Computed values

formula & space group & system & functional & remark & result \\
\hline
Pb4Se2STe & Pm, no. 6 & - & DFT-LDA & doubtful: it relaxed to a cell whose proportions differ from the given one's by over 8% & average electron effective mass 0.41 m0 \\
Fe4HfSi3 & P4/mmm, no. 123 & -1% (001) biaxial strain & r²SCAN & without LO-TO splitting & ω_max(Γ) 454 cm-1 \\